First-principles data

crystal  symmetry  case  method  theoretical smallest direct gap [eV]
tetragonal HfFeGe  No. 129  (0 0 1) surface plane, 6.2 Å film  DFT-r2SCAN  0.777